{"formula": "amorphous indium-gallium oxide (1:5 In:Ga)", "case": "Ga atom (neighbours O at 1.83, 1.85, 1.88 and 1.90 Å; nearest metal Ga at 3.05 Å; 4.72 Å from the defect) at an O vacancy (charge +1; the missing O was bonded to 3 Ga; nearest metals Ga at 1.7 Å, Ga at 1.9 Å, Ga at 2.3 Å, In at 3.5 Å and Ga at 3.7 Å)", "xc": "LAK on r²SCAN geometries", "remark": "a learned potential made the glass; this form is never the stable one in HSE06", "s-projected atomic spin population (PAW sphere) [electrons]": 0.002, "p contribution to the atom's net spin in its projector augmented-wave (PAW) sphere [electrons]": 0.003, "local d spin magnetization in the PAW sphere [electrons]": 0.001}
{"formula": "reduced-density amorphous InGaZnO4 (ρ = 5.24 g cm⁻³)", "case": "O atom (bonded to 1 In, 1 Ga and 1 Zn; 2.56 Å from the defect) at an O vacancy holding one H (charge -1; as H on metal; the missing O was bonded to 1 In, 1 Ga and 1 Zn; nearest metals In at 1.5 Å, Ga at 1.7 Å, Zn at 1.9 Å, Zn at 3.4 Å and Zn at 3.4 Å)", "xc": "DFT (r2SCAN)", "remark": "such values missed their lab check; a learned potential made the glass; metals trap two of the electrons, and in HSE06 such forms are almost never as stable as charge +1", "oxygen-17 quadrupolar coupling C_Q [MHz]": 4.83, "quadrupolar asymmetry": 0.41}
{"formula": "Pb2ZrTiO6", "sg": "R3m", "case": "As on Pb's site, on the 3a site with 9 O neighbours at a mean 2.77 Å", "xc": "hybrid DFT (HSE06)", "remark": "this charge state isn't settled", "closest arsenic–oxygen distance, charge state +3 [Å]": 1.75, "off-center distance of the As dopant, charge state +3 [Å]": 1.92, "closest arsenic–oxygen distance, charge state +1 [Å]": 1.81, "off-center distance of the As dopant, charge state +1 [Å]": 0.64, "closest arsenic–oxygen distance, charge state 0 [Å]": 1.79, "off-center distance of the As dopant, charge state 0 [Å]": 0.66}
{"formula": "the reaction Ti(CH3)F3* + H* → TiF3* + CH4* on Al-terminated Al3Ti(110)", "xc": "harmonic transition-state theory on r²SCAN+rVV10//rev-vdW-DF2", "remark": "the same calculation in rev-vdW-DF2 missed its lab check on barriers; may include the slab's own magnetism", "log₁₀(k_−1/s⁻¹), reverse step, per site with θ = 1 for each reacting adsorbate, T = 300 °C": 3.8}
{"formula": "oxygen vacancy near the a-HfO2/a-InGaZnO4 interface", "case": "site with 1 Ga and 2 Zn neighbors in amorphous InGaZnO4, 1.4 Å away from interface 1", "xc": "TASK", "remark": "one site in one model; one charge is only metastable; the glass itself may hold the carrier; includes a wider rearrangement of the stack; the carrier is trapped on other atoms nearby; not converged with the cell's size; a lower structure may be missing; the same calculation in HSE06 missed its lab check", "ε(+2/+1) − E_VBM, a-InGaZnO4 [eV]": 2.75}
{"formula": "heavily cadmium-doped GaN (P63mc, 6.25% of the gallium replaced, 2.7×10²¹ dopant atoms/cm³)", "case": "neutral dopants arranged periodically, fixed undoped r2SCAN cell, without spin-orbit interaction", "xc": "HSE06 on r²SCAN geometries", "remark": "not checked against measurements", "theoretical Eg (undoped host) [eV]": 3.199}
{"formula": "TiSi2", "sg": "#70", "case": "point defect V_Si, a < b < c", "xc": "DFT (r2SCAN)", "remark": "this method missed its lab check on diffusion in compounds", "a-axis diffusion barrier [eV]": 0.41, "Qa (E_f + Em), stoichiometric crystal at 300 °C [eV]": 2.87, "migration barrier along b [eV]": 0.41, "b-axis diffusion activation energy, E_f + Em, stoichiometric crystal at 300 °C [eV]": 2.87, "migration energy Em (∥ c) [eV]": 0.75, "defect formation energy plus migration barrier along the c axis, stoichiometric crystal at 300 °C [eV]": 3.21}
{"formula": "P substituting for Al at the Σ3 (111)[1-10] symmetric tilt grain boundary in CsCl-type IrAl", "case": "one solute atom per 0.62 nm²", "xc": "RPBE", "remark": "not checked against measurements", "lowest segregation energy, referenced to a substitutional site in bulk IrAl (negative values favour segregation) [eV]": -1.86}